Simulation summary

Q: What does r2SCAN, averaged at 300 K give for MgO6Sn2Sr (space group R3)?
A: The ⟨mh*⟩ is 4.69 m0.